Calculated properties

Compound; Space group; System; Theory; Remark; Result
PtNi; R-3m; (10-10) face, 3.9 Å film; DFT-PBE; -; magnetic moment per atom 0.59 μB/atom
ZnLa3O4; P-43m; -; DFT-PBE; -; volume 22.6 Å³ per atom
B27 titanium monosilicide; -; neutral carbon interstitial, 32-atom cell, Ti-rich; DFT (LDA); doubtful: it includes the strain energy of another functional's geometry; formation energy E_f 1.48 eV
Na3WMo2O6; C2/m; (100) surface, 15.2 Å film; DFT-PBE; -; surface energy 1.22 J/m²